## Ba2CaB2Se6 in C2/m
r²SCAN results
hole effective mass (harmonic mean over directions): 0.595 m_0

## orthorhombic HgMgSeTe in Pmn2<sub>1</sub>, #31
r²SCAN results
hole effective mass (harmonic mean over directions): 0.432 m_0
G<sub>H</sub>: 15.15 GPa
VRH Young's modulus: 40.71 GPa
Poisson's ratio (Hill): 0.343
speed of sound (longitudinal, polycrystalline): 3.303 km/s

## tetragonal Sr<sub>4</sub>MgO<sub>5</sub> in I4/m, #87
MVS results
hole effective mass (harmonic mean over directions): 0.991 m_0

## monoclinic PbZn<sub>4</sub>S<sub>2</sub>Te<sub>3</sub> in Cm, #8
r²SCAN results
hole effective mass (harmonic mean over directions): 0.966 m_0

## monoclinic W<sub>2</sub>MoS<sub>4</sub>Te<sub>2</sub> in Cm, #8, +2% uniaxial strain along [010]
optB88-vdW results
hole effective mass (harmonic mean over directions): 0.816 m_0

## trigonal SrAlGeH in P3m1, #156
LDA results
hole effective mass (harmonic mean over directions): 0.456 m_0

## C4H12Cl2CoN20 in P4nc, at 8 GPa
r²SCAN+rVV10 results
remark: doubtful
hole effective mass (harmonic mean over directions): 1.110 m_0

## triclinic C<sub>4</sub>H<sub>5</sub>N<sub>3</sub>O<sub>5</sub> in P-1, #2
rVV10 results
remark: doubtful
hole effective mass (harmonic mean over directions): 3.529 m_0

## Cd2Be2SSe3 in P3m1
TASK results
hole effective mass (harmonic mean over directions): 0.512 m_0

## SnGe2Si3N8 in Cc
LAK results
remark: doubtful
hole effective mass (harmonic mean over directions): 1.427 m_0

## R-Nb2O5 in C2/m, +1% biaxial strain in the (010) plane
GGA-PBEsol results
hole effective mass (harmonic mean over directions): 1.960 m_0
ΔE vs. the undeformed cell: 2.083 meV per atom
avg. in-plane stress (+ = tension): 2.642 GPa

## monoclinic Ag<sub>2</sub>HgSiSTe<sub>3</sub> in Cm, #8
GGA-PBEsol results
hole effective mass (harmonic mean over directions): 0.143 m_0

## monoclinic C<sub>8</sub>H<sub>8</sub>Br<sub>4</sub> in P2<sub>1</sub>/c, #14, at 0.5 GPa
rVV10 results
hole effective mass (harmonic mean over directions): 1.403 m_0

## rhombohedral NaBrF<sub>2</sub> in R-3m, #166, at 10 GPa
GGA-PBEsol results
remark: doubtful
hole effective mass (harmonic mean over directions): 0.839 m_0

## monoclinic C<sub>6</sub>H<sub>14</sub>N<sub>4</sub>O<sub>6</sub> in P2<sub>1</sub>/c, #14, +4.5% biaxial strain in the (100) plane
LDA results
remark: doubtful
hole effective mass (harmonic mean over directions): 5.646 m_0

## hexagonal KCdCO<sub>3</sub>F in P-6m2, #187, at 1.5 GPa
r²SCAN results
remark: doubtful
hole effective mass (harmonic mean over directions): 6.060 m_0

## tetragonal silver bismuth telluride in I-42d, #122
TM results
hole effective mass (harmonic mean over directions): 0.705 m_0

## CsZnP in P-6m2, -2.4% uniaxial strain along [1-100]
r²SCAN+D3(BJ) results
hole effective mass (harmonic mean over directions): 0.278 m_0
ΔE vs. the undeformed cell: 4.924 meV per atom
uniaxial stress (tension positive): -2.368 GPa

## C8H7BrO2 in P-1
GAM results
remark: doubtful
hole effective mass (harmonic mean over directions): 3.589 m_0

## monoclinic Se<sub>3</sub>Te<sub>2</sub> in Cc, #9
MS-PBEl results
hole effective mass (harmonic mean over directions): 0.795 m_0

## monoclinic C<sub>4</sub>H<sub>9</sub>N in P2<sub>1</sub>/c, #14, +2.25% shear strain between [100] and [010]
rVV10 results
remark: doubtful: the cell may not be fully relaxed
hole effective mass (harmonic mean over directions): 3.054 m_0

## perovskite bismuth indate in Pna2<sub>1</sub>, #33, -0.8% uniaxial strain along [010]
GGA-PBEsol results
hole effective mass (harmonic mean over directions): 2.345 m_0
ΔE vs. the undeformed cell: 0.398 meV per atom
uniaxial stress (tension positive): -0.983 GPa

## hexagonal Pb<sub>4</sub>CdTe<sub>5</sub> in P-6m2, #187
r²SCAN results
remark: doubtful: the gap is so narrow that the bands may be inverted
hole effective mass (harmonic mean over directions): 0.200 m_0

## cubic BaSrZrTiO<sub>6</sub> in F-43m, #216, +1.5% uniaxial strain along [001]
GGA-PBEsol results
remark: doubtful
hole effective mass (harmonic mean over directions): 1.218 m_0

## rhombohedral InCuS<sub>2</sub> in R-3m, #166
mBEEF results
remark: doubtful
hole effective mass (harmonic mean over directions): 0.820 m_0
experimental value: InCuS2 (roquesite, I-42d): hole mass 1.3 m_e (Hall effect)

## rhombohedral YAlB<sub>2</sub>O<sub>6</sub> in R-3, #148
GGA-PBEsol results
remark: doubtful
hole effective mass (harmonic mean over directions): 2.412 m_0

## rhombohedral Pb<sub>4</sub>GeSe<sub>3</sub>Te<sub>2</sub> in R-3m, #166, on the lattice of Pb4SnSe3Te2
GGA-PBEsol results
remark: doubtful: the gap is so narrow that the bands may be inverted
hole effective mass (harmonic mean over directions): 0.099 m_0

## rhombohedral MgTiN<sub>2</sub> in R-3m, #166
GGA-PBEsol results
remark: doubtful: the gap is so narrow that the bands may be inverted
hole effective mass (harmonic mean over directions): 0.379 m_0

## trigonal GeBi<sub>4</sub>STe<sub>6</sub> in P-3m1, #164
LDA results
hole effective mass (harmonic mean over directions): 0.170 m_0

## monoclinic Ba<sub>2</sub>InGaO<sub>5</sub> in Cm, #8, +1% biaxial strain in the (001) plane
GGA-PBEsol results
remark: doubtful
hole effective mass (harmonic mean over directions): 4.300 m_0

## rhombohedral ZnGa<sub>2</sub>GeO<sub>6</sub> in R3, #146
TASK results
hole effective mass (harmonic mean over directions): 1.944 m_0

## triclinic Tl<sub>4</sub>SiGeS<sub>10</sub> in P1, #1
HSE results
remark: doubtful
hole effective mass (harmonic mean over directions): 0.947 m_0